a collision-limit estimate on ωB97M(2)//PBE0-D3(BJ) run on gas-phase reaction Ti(CH2SiMe3)Cl3 → TiCl3 + CH2SiMe3 (remark: not checked against measurements) finished: log10 of the upper-bound first-order rate constant (s⁻¹) in the high-pressure limit at 200 °C = -6.7, log10 of the upper-bound first-order rate constant (s⁻¹) in the high-pressure limit at 300 °C = -2.0, log10 of the upper-bound first-order rate constant (s⁻¹) in the high-pressure limit at 400 °C = 1.2
a collision-limit estimate on ωB97M-V//PBE0-D3(BJ) run on gas-phase reaction LaCp2(iBu) → LaCp2 + iBu (remark: not checked against measurements) finished: log10 of the upper-bound first-order rate constant (s⁻¹) in the high-pressure limit at 200 °C = -11.1, log10 of the upper-bound first-order rate constant (s⁻¹) in the high-pressure limit at 300 °C = -5.8, log10 of the upper-bound first-order rate constant (s⁻¹) in the high-pressure limit at 400 °C = -2.0
a collision-limit estimate on CCSD(T)//PBE0-D3(BJ) run on the gas-phase reaction PtMe2(tmeda) → PtMe(tmeda) + Me, tmeda: tetramethylethylenediamine (remark: not checked against measurements) finished: log10 of the upper-bound first-order rate constant (s⁻¹) in the high-pressure limit at 200 °C = -15.6, log10 of the upper-bound first-order rate constant (s⁻¹) in the high-pressure limit at 300 °C = -9.5, log10 of the upper-bound first-order rate constant (s⁻¹) in the high-pressure limit at 400 °C = -5.2
a collision-limit estimate on CCSD(T)//PBE0-D3(BJ) run on gas-phase reaction MoO2(OMe)2 → MoO2(OMe) + OMe (remark: not checked against measurements) finished: log10 of the upper-bound first-order rate constant (s⁻¹) in the high-pressure limit at 200 °C = -25.2, log10 of the upper-bound first-order rate constant (s⁻¹) in the high-pressure limit at 300 °C = -17.4, log10 of the upper-bound first-order rate constant (s⁻¹) in the high-pressure limit at 400 °C = -11.9
a collision-limit estimate on r²SCAN-D4//PBE0-D3(BJ) run on gas-phase reaction NiMe2(cod) → NiMe(cod) + Me, cod: 1,5-cyclooctadiene (remark: not checked against measurements) finished: log10 of the upper-bound first-order rate constant (s⁻¹) in the high-pressure limit at 200 °C = -2.3, log10 of the upper-bound first-order rate constant (s⁻¹) in the high-pressure limit at 300 °C = 1.4, log10 of the upper-bound first-order rate constant (s⁻¹) in the high-pressure limit at 400 °C = 4.1
a collision-limit estimate on PBE0-D3(BJ) run on gas-phase reaction SbMe2(OH) → SbMe2 + OH (remark: not checked against measurements) finished: log10 of the upper-bound first-order rate constant (s⁻¹) in the high-pressure limit at 200 °C = -19.4, log10 of the upper-bound first-order rate constant (s⁻¹) in the high-pressure limit at 300 °C = -13.0, log10 of the upper-bound first-order rate constant (s⁻¹) in the high-pressure limit at 400 °C = -8.5
a collision-limit estimate on PBE0-D3(BJ) run on the gas-phase reaction TeCl(hmds) → TeCl + hmds, hmds: bis(trimethylsilyl)amido (remark: not checked against measurements; spin-orbit coupling is treated only roughly) finished: log10 of the upper-bound first-order rate constant (s⁻¹) in the high-pressure limit at 200 °C = -8.1, log10 of the upper-bound first-order rate constant (s⁻¹) in the high-pressure limit at 300 °C = -3.3, log10 of the upper-bound first-order rate constant (s⁻¹) in the high-pressure limit at 400 °C = 0.1
a collision-limit estimate on CCSD(T)//PBE0-D3(BJ) run on gas-phase reaction TeCl(OH) → TeCl + OH (remark: not checked against measurements; spin-orbit coupling is treated only roughly) finished: log10 of the upper-bound first-order rate constant (s⁻¹) in the high-pressure limit at 200 °C = -12.4, log10 of the upper-bound first-order rate constant (s⁻¹) in the high-pressure limit at 300 °C = -7.4, log10 of the upper-bound first-order rate constant (s⁻¹) in the high-pressure limit at 400 °C = -3.8
a collision-limit estimate on PBE0-D3(BJ) run on the gas-phase reaction SbCl2(NMe2) → SbCl2 + NMe2 (remark: not checked against measurements) finished: log10 of the upper-bound first-order rate constant (s⁻¹) in the high-pressure limit at 200 °C = -5.5, log10 of the upper-bound first-order rate constant (s⁻¹) in the high-pressure limit at 300 °C = -1.3, log10 of the upper-bound first-order rate constant (s⁻¹) in the high-pressure limit at 400 °C = 1.7
a collision-limit estimate on ωB97M(2)//PBE0-D3(BJ) run on gas-phase reaction WCl5(NH2Me) → WCl5 + MeNH2 (remark: not checked against measurements; spin-orbit coupling is treated only roughly) finished: log10 of the upper-bound first-order rate constant (s⁻¹) in the high-pressure limit at 200 °C = 3.3, log10 of the upper-bound first-order rate constant (s⁻¹) in the high-pressure limit at 300 °C = 5.9, log10 of the upper-bound first-order rate constant (s⁻¹) in the high-pressure limit at 400 °C = 7.7
a collision-limit estimate on PBE0-D3(BJ) run on gas-phase reaction ReCp(CO)2(NCMe) → ReCp(CO)2 + MeCN, NCMe: acetonitrile (remark: not checked against measurements) finished: log10 of the upper-bound first-order rate constant (s⁻¹) in the high-pressure limit at 200 °C = -2.7, log10 of the upper-bound first-order rate constant (s⁻¹) in the high-pressure limit at 300 °C = 0.8, log10 of the upper-bound first-order rate constant (s⁻¹) in the high-pressure limit at 400 °C = 3.3
a collision-limit estimate on r²SCAN-D4//PBE0-D3(BJ) run on gas-phase reaction NbI4 → NbI3 + I (remark: not checked against measurements) finished: log10 of the upper-bound first-order rate constant (s⁻¹) in the high-pressure limit at 200 °C = -13.2, log10 of the upper-bound first-order rate constant (s⁻¹) in the high-pressure limit at 300 °C = -7.8, log10 of the upper-bound first-order rate constant (s⁻¹) in the high-pressure limit at 400 °C = -4.0
a collision-limit estimate on ωB97M(2)//PBE0-D3(BJ) run on gas-phase reaction Cu(acnac)2 → Cu(acnac) + acnac, acnac: 4-methylamino-3-penten-2-onato (remark: not checked against measurements) finished: log10 of the upper-bound first-order rate constant (s⁻¹) in the high-pressure limit at 200 °C = -7.3, log10 of the upper-bound first-order rate constant (s⁻¹) in the high-pressure limit at 300 °C = -2.4, log10 of the upper-bound first-order rate constant (s⁻¹) in the high-pressure limit at 400 °C = 1.0
a collision-limit estimate on ωB97M(2)//PBE0-D3(BJ) run on gas-phase reaction BiH2(NH2) → BiH2 + NH2 (remark: not checked against measurements) finished: log10 of the upper-bound first-order rate constant (s⁻¹) in the high-pressure limit at 200 °C = -6.7, log10 of the upper-bound first-order rate constant (s⁻¹) in the high-pressure limit at 300 °C = -2.6, log10 of the upper-bound first-order rate constant (s⁻¹) in the high-pressure limit at 400 °C = 0.4
a collision-limit estimate on ωB97M(2)//PBE0-D3(BJ) run on the gas-phase reaction Zr(NMe2)(OH)3 → Zr(NMe2)(OH)2 + OH (remark: not checked against measurements) finished: log10 of the upper-bound first-order rate constant (s⁻¹) in the high-pressure limit at 200 °C = -40.1, log10 of the upper-bound first-order rate constant (s⁻¹) in the high-pressure limit at 300 °C = -30.2, log10 of the upper-bound first-order rate constant (s⁻¹) in the high-pressure limit at 400 °C = -23.3
a collision-limit estimate on PBE0-D3(BJ) run on gas-phase reaction Zr(CH2tBu)(NMe2)3 → Zr(NMe2)3 + CH2tBu (remark: not checked against measurements) finished: log10 of the upper-bound first-order rate constant (s⁻¹) in the high-pressure limit at 200 °C = -10.8, log10 of the upper-bound first-order rate constant (s⁻¹) in the high-pressure limit at 300 °C = -5.4, log10 of the upper-bound first-order rate constant (s⁻¹) in the high-pressure limit at 400 °C = -1.6
a collision-limit estimate on CCSD(T)//PBE0-D3(BJ) run on gas-phase reaction P(OEt)3 → P(OEt)2 + OEt (remark: not checked against measurements) finished: log10 of the upper-bound first-order rate constant (s⁻¹) in the high-pressure limit at 200 °C = -22.5, log10 of the upper-bound first-order rate constant (s⁻¹) in the high-pressure limit at 300 °C = -14.9, log10 of the upper-bound first-order rate constant (s⁻¹) in the high-pressure limit at 400 °C = -9.6
a collision-limit estimate on PBE0-D3(BJ) run on gas-phase reaction Rh(Me-amd)(cod) → Rh(cod) + Me-amd, Me-amd: N,N'-dimethylacetamidinato, cod: 1,5-cyclooctadiene (remark: not checked against measurements) finished: log10 of the upper-bound first-order rate constant (s⁻¹) in the high-pressure limit at 200 °C = -19.4, log10 of the upper-bound first-order rate constant (s⁻¹) in the high-pressure limit at 300 °C = -12.4, log10 of the upper-bound first-order rate constant (s⁻¹) in the high-pressure limit at 400 °C = -7.4
a collision-limit estimate on r²SCAN-D4//PBE0-D3(BJ) run on gas-phase reaction YCl2(NMe2) → YCl2 + NMe2 (remark: not checked against measurements) finished: log10 of the upper-bound first-order rate constant (s⁻¹) in the high-pressure limit at 200 °C = -19.2, log10 of the upper-bound first-order rate constant (s⁻¹) in the high-pressure limit at 300 °C = -12.5, log10 of the upper-bound first-order rate constant (s⁻¹) in the high-pressure limit at 400 °C = -7.7
a collision-limit estimate on ωB97M(2)//PBE0-D3(BJ) run on the gas-phase reaction [BH2(vinyl)]2 → 2 BH2(vinyl) (remark: not checked against measurements) finished: log10 of the upper-bound first-order rate constant (s⁻¹) in the high-pressure limit at 200 °C = 6.1, log10 of the upper-bound first-order rate constant (s⁻¹) in the high-pressure limit at 300 °C = 8.5, log10 of the upper-bound first-order rate constant (s⁻¹) in the high-pressure limit at 400 °C = 10.1
a collision-limit estimate on ωB97M-V//PBE0-D3(BJ) run on gas-phase reaction AgCl(CO) → AgCl + CO (remark: not checked against measurements) finished: log10 of the upper-bound first-order rate constant (s⁻¹) in the high-pressure limit at 200 °C = 7.1, log10 of the upper-bound first-order rate constant (s⁻¹) in the high-pressure limit at 300 °C = 8.9, log10 of the upper-bound first-order rate constant (s⁻¹) in the high-pressure limit at 400 °C = 10.2
a collision-limit estimate on r²SCAN-D4//PBE0-D3(BJ) run on gas-phase reaction BiCl2(OH) → BiCl2 + OH (remark: not checked against measurements) finished: log10 of the upper-bound first-order rate constant (s⁻¹) in the high-pressure limit at 200 °C = -15.6, log10 of the upper-bound first-order rate constant (s⁻¹) in the high-pressure limit at 300 °C = -9.9, log10 of the upper-bound first-order rate constant (s⁻¹) in the high-pressure limit at 400 °C = -5.8
a collision-limit estimate on ωB97M(2)//PBE0-D3(BJ) run on the gas-phase reaction TiCl3I → TiCl3 + I (remark: not checked against measurements) finished: log10 of the upper-bound first-order rate constant (s⁻¹) in the high-pressure limit at 200 °C = -9.8, log10 of the upper-bound first-order rate constant (s⁻¹) in the high-pressure limit at 300 °C = -5.2, log10 of the upper-bound first-order rate constant (s⁻¹) in the high-pressure limit at 400 °C = -2.0
a collision-limit estimate on ωB97M(2)//PBE0-D3(BJ) run on gas-phase reaction Ca(acac)2 → Ca(acac) + acac, acac: acetylacetonato (remark: not checked against measurements) finished: log10 of the upper-bound first-order rate constant (s⁻¹) in the high-pressure limit at 200 °C = -35.5, log10 of the upper-bound first-order rate constant (s⁻¹) in the high-pressure limit at 300 °C = -25.7, log10 of the upper-bound first-order rate constant (s⁻¹) in the high-pressure limit at 400 °C = -18.8
a collision-limit estimate on r²SCAN-D4//PBE0-D3(BJ) run on gas-phase reaction SrI2 → SrI + I (remark: not checked against measurements) finished: log10 of the upper-bound first-order rate constant (s⁻¹) in the high-pressure limit at 200 °C = -22.8, log10 of the upper-bound first-order rate constant (s⁻¹) in the high-pressure limit at 300 °C = -16.0, log10 of the upper-bound first-order rate constant (s⁻¹) in the high-pressure limit at 400 °C = -11.3
a collision-limit estimate on r²SCAN-D4//PBE0-D3(BJ) run on gas-phase reaction VI → V + I (remark: not checked against measurements; a ground state's spin is unsure) finished: log10 of the upper-bound first-order rate constant (s⁻¹) in the high-pressure limit at 200 °C = -23.7, log10 of the upper-bound first-order rate constant (s⁻¹) in the high-pressure limit at 300 °C = -17.1, log10 of the upper-bound first-order rate constant (s⁻¹) in the high-pressure limit at 400 °C = -12.4
a collision-limit estimate on CCSD(T)//PBE0-D3(BJ) run on gas-phase reaction [AlCl2(OMe)]2 → 2 AlCl2(OMe) (remark: not checked against measurements) finished: log10 of the upper-bound first-order rate constant (s⁻¹) in the high-pressure limit at 200 °C = -11.5, log10 of the upper-bound first-order rate constant (s⁻¹) in the high-pressure limit at 300 °C = -5.8, log10 of the upper-bound first-order rate constant (s⁻¹) in the high-pressure limit at 400 °C = -1.9
a collision-limit estimate on r²SCAN-D4//PBE0-D3(BJ) run on the gas-phase reaction GeH2(SMe2) → GeH2 + Me2S (remark: not checked against measurements) finished: log10 of the upper-bound first-order rate constant (s⁻¹) in the high-pressure limit at 200 °C = 4.4, log10 of the upper-bound first-order rate constant (s⁻¹) in the high-pressure limit at 300 °C = 6.6, log10 of the upper-bound first-order rate constant (s⁻¹) in the high-pressure limit at 400 °C = 8.1
a collision-limit estimate on ωB97M(2)//PBE0-D3(BJ) run on gas-phase reaction As(SiMe3)3 → As(SiMe3)2 + SiMe3 (remark: not checked against measurements) finished: log10 of the upper-bound first-order rate constant (s⁻¹) in the high-pressure limit at 200 °C = -13.7, log10 of the upper-bound first-order rate constant (s⁻¹) in the high-pressure limit at 300 °C = -7.7, log10 of the upper-bound first-order rate constant (s⁻¹) in the high-pressure limit at 400 °C = -3.5
a collision-limit estimate on CCSD(T)//PBE0-D3(BJ) run on gas-phase reaction HfF4(PMe3) → HfF4 + PMe3 (remark: not checked against measurements) finished: log10 of the upper-bound first-order rate constant (s⁻¹) in the high-pressure limit at 200 °C = 8.3, log10 of the upper-bound first-order rate constant (s⁻¹) in the high-pressure limit at 300 °C = 10.0, log10 of the upper-bound first-order rate constant (s⁻¹) in the high-pressure limit at 400 °C = 11.1
a collision-limit estimate on ωB97M(2)//PBE0-D3(BJ) run on gas-phase reaction YCp2(OSiMe3) → YCp2 + OSiMe3 (remark: not checked against measurements) finished: log10 of the upper-bound first-order rate constant (s⁻¹) in the high-pressure limit at 200 °C = -42.2, log10 of the upper-bound first-order rate constant (s⁻¹) in the high-pressure limit at 300 °C = -31.4, log10 of the upper-bound first-order rate constant (s⁻¹) in the high-pressure limit at 400 °C = -23.8
a collision-limit estimate on ωB97M-V//PBE0-D3(BJ) run on gas-phase reaction La(hmds)3 → La(hmds)2 + hmds, hmds: bis(trimethylsilyl)amido (remark: not checked against measurements) finished: log10 of the upper-bound first-order rate constant (s⁻¹) in the high-pressure limit at 200 °C = -33.0, log10 of the upper-bound first-order rate constant (s⁻¹) in the high-pressure limit at 300 °C = -23.2, log10 of the upper-bound first-order rate constant (s⁻¹) in the high-pressure limit at 400 °C = -16.4